Simulation summary

With HSE, we obtain for a Ga_{Si} center in CdSiPAs (I2_12_12_1) (on 1 of 10 sublattice sites) a calculated widest gap near the Fermi level of 1.786 eV and a calculated gap between filled and empty levels of 0.000 eV. With LDA, we obtain for the (110) face of SrV3O8 (C2/m) (thickness t = 14.0 Å) a largest spin moment on one atom of 0.909 μB. Calculations on Ba4PtAg2 (C2/m) with HSE yield a density of states within about 0.2 eV of the Fermi level of 0.492 states/eV per atom. Calculations on the (010) face of Fe2Pd6Au (Fmmm) (thickness t = 11.4 Å) with r²SCAN yield a work function of 4.73 eV.